DFT-r2SCAN run on V2RhAu [P4/mmm] finished: wavelength (dip in reflectance) = 630 nm, reflectance (dip in reflectance) = 56 %
DFT-r2SCAN run on SrLa2MgIr [P4/mmm] finished: wavelength (dip in reflectance) = 650 nm, reflectance (dip in reflectance) = 52 %
DFT-r2SCAN run on TiAgZn4 [P4/mmm] finished: wavelength (dip in reflectance) = 580 nm, reflectance (dip in reflectance) = 54 %
DFT-r2SCAN run on LaScPd2 [R-3m] finished: wavelength (dip in reflectance) = 480 nm, reflectance (dip in reflectance) = 40 %
DFT-r2SCAN run on TbZn3 [Pnma] finished: wavelength (dip in reflectance) = 480 nm, reflectance (dip in reflectance) = 52 %
DFT-r2SCAN run on La6Pt5 [C2/m] finished: wavelength (dip in reflectance) = 450 nm, reflectance (dip in reflectance) = 22 %
DFT-r2SCAN run on Mg3Ru2PdSn3 [P-62m] finished: wavelength (dip in reflectance) = 480 nm, reflectance (dip in reflectance) = 40 %
DFT-r2SCAN run on VNiAs2 [Pnma] finished: wavelength (dip in reflectance) = 450 nm, reflectance (dip in reflectance) = 47 %
DFT-r2SCAN run on dicobalt arsenide [Fm-3m] finished: wavelength (dip in reflectance) = 430 nm, reflectance (dip in reflectance) = 43 %
DFT-r2SCAN run on ZrIrPdAl [F-43m] finished: wavelength (dip in reflectance) = 470 nm, reflectance (dip in reflectance) = 32 %
r²SCAN+rVV10 run on Ba2Cu3AgSb4 [P-4m2] finished: wavelength (dip in reflectance) = 670 nm, reflectance (dip in reflectance) = 33 %
DFT-r2SCAN run on ScRhZn11 [C2/m] finished: wavelength (dip in reflectance) = 470 nm, reflectance (dip in reflectance) = 53 %
DFT-r2SCAN run on La2NiAuC [P4/mmm] finished: wavelength (dip in reflectance) = 690 nm, reflectance (dip in reflectance) = 49 %
DFT-r2SCAN run on Ba2In6Sn [P-3m1] finished: wavelength (dip in reflectance) = 520 nm, reflectance (dip in reflectance) = 59 %
DFT-r2SCAN run on HfNiPtGa [F-43m] finished: wavelength (dip in reflectance) = 670 nm, reflectance (dip in reflectance) = 39 %
r²SCAN+U run on SrAg3Co4O12 [Im-3] finished: wavelength (dip in reflectance) = 500 nm, reflectance (dip in reflectance) = 33 %
DFT-r2SCAN run on CaCr2As2 [I4/mmm] finished: wavelength (dip in reflectance) = 540 nm, reflectance (dip in reflectance) = 33 %
DFT-r2SCAN run on Mg2Cu2Ga [Immm] finished: wavelength (dip in reflectance) = 510 nm, reflectance (dip in reflectance) = 51 %
DFT-r2SCAN run on Zn2Ga [I4/mmm] finished: wavelength (dip in reflectance) = 660 nm, reflectance (dip in reflectance) = 65 %
DFT-r2SCAN run on Y4PtPS2 [P2/m] finished: wavelength (dip in reflectance) = 640 nm, reflectance (dip in reflectance) = 19 %
DFT-r2SCAN run on TiPtCu [I4mm] finished: wavelength (dip in reflectance) = 570 nm, reflectance (dip in reflectance) = 43 %
DFT-r2SCAN run on Ta2CuAu [Pmm2] finished: wavelength (dip in reflectance) = 610 nm, reflectance (dip in reflectance) = 50 %
DFT-r2SCAN run on Pt2ZrIn [P63/mmc] finished: wavelength (dip in reflectance) = 660 nm, reflectance (dip in reflectance) = 34 %
DFT-r2SCAN run on Mg3IrAl3Si2 [P-62m] finished: wavelength (dip in reflectance) = 740 nm, reflectance (dip in reflectance) = 44 %
DFT-r2SCAN run on VFe2Ru [F-43m] finished: wavelength (dip in reflectance) = 610 nm, reflectance (dip in reflectance) = 55 %
DFT-r2SCAN run on SrLaGaGe [Amm2] finished: wavelength (dip in reflectance) = 660 nm, reflectance (dip in reflectance) = 43 %
r²SCAN+U run on Sr3Fe2TiO9 [P-3m1] finished: wavelength (dip in reflectance) = 600 nm, reflectance (dip in reflectance) = 14 %
DFT-r2SCAN run on Sr2Zn3In4Al [P-4m2] finished: wavelength (dip in reflectance) = 520 nm, reflectance (dip in reflectance) = 55 %
DFT-r2SCAN run on WMoCo2P4 [P-6m2] finished: wavelength (dip in reflectance) = 520 nm, reflectance (dip in reflectance) = 43 %
DFT-r2SCAN run on Ag3Bi4O12 [Im-3] finished: wavelength (dip in reflectance) = 550 nm, reflectance (dip in reflectance) = 24 %
DFT-r2SCAN run on Sc2GaSi [Amm2] finished: wavelength (dip in reflectance) = 630 nm, reflectance (dip in reflectance) = 42 %
DFT-r2SCAN run on Sr2Pt2Cd [Immm] finished: wavelength (dip in reflectance) = 600 nm, reflectance (dip in reflectance) = 40 %